## near-interfacial V_O defect with one N atom added, a-Al2O3 on a-InGa3Zn2O8, 0.4 Å into the amorphous Al2O3 from interface 2
TASK results
remark: one site in one model; includes a wider rearrangement of the stack; the same calculation in HSE06 missed its lab check
transition level above valence band of amorphous InGa3Zn2O8 (+3/+2): 1.10 eV
transition level above valence band of amorphous InGa3Zn2O8 (+2/+1): 1.31 eV
transition level above valence band of amorphous InGa3Zn2O8 (+1/-1): 1.64 eV

## a Ga vacancy with added H near the interface of amorphous HfO2 on amorphous InGa3Zn2O8, 3.0 Å into the amorphous InGa3Zn2O8 from interface 1
TASK results
remark: one site in one model; a metastable level in HSE06; the glass itself may hold the carrier; includes a wider rearrangement of the stack; the same calculation in HSE06 missed its lab check
transition level above valence band of amorphous InGa3Zn2O8 (-1/-2): 0.36 eV